Calculated properties

At the r2SCAN, at 300 K with vibrations level, tetragonal Sc$_{4}$ZrN$_{4}$ (I4/m) shows a V(300 K) from r2SCAN with phonon contributions of 13.06 A^3/atom.

According to r2SCAN, YCoGa3Ge (I4mm) has a middle principal plasma frequency normalised by the highest of 1, a total solar absorptance of a smooth, flat surface of 43 %, a light transmittance τ$_{v}$ of a layer of thickness 10 nm under daylight illumination of 19 %, a localized surface plasmon resonance quality factor −ε$_{1}$/ε$_{2}$ at 633 nm of 0.00, a reflectivity R(λ = 633 nm) of 55 % and a difference in reflectivity between polarization directions at a wavelength of 633 nm of 13 points.